Calculated properties

[DFT-PBEsol] tetragonal Au₂BaInSn (I4̄m2): elastic constant C33 = 87.99 GPa, elastic constant C44 = 31.01 GPa, Poisson's ratio (Hill average) = 0.345, longitudinal speed of sound in a polycrystal = 3.136 km/s, transverse speed of sound in a polycrystal = 1.527 km/s, elastic Debye temperature = 173.5 K
[DFT-PBEsol] Nb2MnPd (P4/mmm): lowest optical phonon at the zone centre (negative if imaginary) = 96.14 cm⁻¹
[DFT-r2SCAN] triclinic Al₂AsGa₄Sb₅ (P1), neutral gallium-site vacancy (site 2 of 4), 36 atoms/cell: mean outward shift of the defect site's first shell of neighbours = -0.248 Å, largest shift of a host atom = 0.346 Å
[DFT-HSE06] Cd2BiAsO6 (Cmc21), neutral Cd interstitial, 40-atom cell: calculated widest gap near the Fermi level = 1.750 eV, calculated gap between filled and empty levels = 1.426 eV